First-principles data

Measurements on Ti (α (hcp), P63/mmc) find a bulk modulus of 108.4 GPa (293 K). Calculations on face-centered cubic titanium with RPBE yield a bulk modulus of 101 GPa. Calculations on CaNi$_{2}$Se$_{4}$ (Fd$\bar{3}$m, No. 227) with MACE-MPA-0 (machine-learned potential) yield a bulk modulus of 61 GPa. With PET-OMat-S (machine-learned potential), we obtain for BIr$_{3}$Li$_{3}$Nb$_{2}$ (R3m, No. 160) a bulk modulus of 175 GPa. In experiments on unstrained InSe (γ, R3m), the bulk modulus is 24 GPa (single crystal, single-crystal XRD). With MACE-MPA-0 (machine-learned potential), we obtain for indium(II) selenide (Fm$\bar{3}$m, No. 225) (on the lattice of InTe) a bulk modulus of 25 GPa. Calculations on BaBrK$_{3}$Se$_{2}$ (P4/mmm, No. 123) with rev-vdW-DF2 yield a bulk modulus of 20 GPa. With DFT (PBEsol), we obtain for As$_{2}$Ga$_{2}$InSb (P3m1, No. 156) a bulk modulus of 55 GPa. Calculations on MgHgSe2 (P-4m2) (on the lattice of CdHgSe2) with CHGNet 0.3.0 (machine-learned potential) yield a bulk modulus of 35 GPa. Calculations on Mn2Fe4CdSn (R-3m) with MACE-MPA-0 (machine-learned potential) yield a bulk modulus of 118 GPa. Calculations on CdS$_{2}$Zn (P$\bar{4}$m2, No. 115) (on the lattice of CdZnSe2) with Stillinger-Weber (force field) yield a bulk modulus of 52 GPa. Experiment gives MgSiO3 (perovskite type, Pnma) a bulk modulus of 260 GPa. With MACE-MPA-0 (machine-learned potential), we obtain for MgSiO3 (R32) a bulk modulus of 205 GPa. With SevenNet-l3i5 (machine-learned potential), we obtain for BaPt$_{2}$Se$_{3}$ (P4$_{1}$2$_{1}$2, No. 92) a bulk modulus of 46 GPa. Calculations on AuIn (Fm$\bar{3}$m, No. 225) with r²SCAN+rVV10 yield a bulk modulus of 82 GPa.